Within r2SCAN+rVV10, the reaction Ge-O + HF → Ge-F + H-O of one molecule with one Ge-O bond in amorphous GeO2 (at one 1.76 Å bond picked for a low transition state, with the attacked Ge bonded to 4 O, and the leaving O to 2 Ge at an angle of 110° to the bond, before the molecule comes) (remark: a learned potential made the glass) is found to have a QTAIM charge of the attacked Ge center of 2.47 e and a Bader effective charge of the departing O atom of -1.21 e.
The reaction Ge-S + H2O → Ge-OH + H-S of one molecule with one Ge-S bond in GeS2 glass (before reaction, molecule next to a 2.22 Å scissile bond chosen as representative, where the attacked germanium has 4 S ligands and the leaving sulfur binds 2 Ge at 100° to the bond) was studied in r2SCAN+rVV10 (remark: a learned potential made the glass), where its QTAIM charge of the attacked Ge center equals 1.39 e, its Bader effective charge of the departing S atom equals -0.71 e, its QTAIM charge of the molecule's O atom equals -1.26 e and its AIM charge on the hydrogen atom being transferred equals 0.60 e.